| Crystal | Symmetry | System | Method | Result |
|---|---|---|---|---|
| Sc5Ge3 | #193 | r2SCAN-relaxed structure | DFT (PBEsol) | areal ballistic conductance for transport normal to the (0001) plane 0.238 ×10¹⁵ S/m²; areal ballistic conductance for transport normal to the (10-10) plane 0.199 ×10¹⁵ S/m²; areal ballistic conductance for transport normal to the (11-20) plane 0.198 ×10¹⁵ S/m²; areal ballistic conductance for transport normal to the (10-11) plane 0.230 ×10¹⁵ S/m² |
| LaPtAl | #62 | structure optimized with r2SCAN, axes chosen so that c > a > b | DFT (PBEsol) | areal ballistic conductance for transport normal to the (001) plane 0.223 ×10¹⁵ S/m²; areal ballistic conductance for transport normal to the (100) plane 0.281 ×10¹⁵ S/m²; areal ballistic conductance for transport normal to the (010) plane 0.267 ×10¹⁵ S/m²; areal ballistic conductance for transport normal to the (110) plane 0.291 ×10¹⁵ S/m²; areal ballistic conductance for transport normal to the (101) plane 0.262 ×10¹⁵ S/m²; areal ballistic conductance for transport normal to the (011) plane 0.261 ×10¹⁵ S/m² |